Simulation summary

Within HSE06 on r2SCAN geometries, an In atom (bonded to 5 O; to 6 O without the defect; 2.43 Å from the defect) at an O vacancy (charge +2; the missing O was bonded to 3 In and 1 Ga; nearest metals Ga at 2.1 Å, In at 2.4 Å, In at 2.4 Å, In at 2.6 Å and In at 3.1 Å) in low-density a-InGaZnO₄ (ρ = 5.53 g/cm³) (remark: such values missed their lab check, which had only other elements; a learned potential made the glass) is found to have a ¹¹⁵In quadrupole coupling C_Q (eQV_zz/h) of 234 MHz.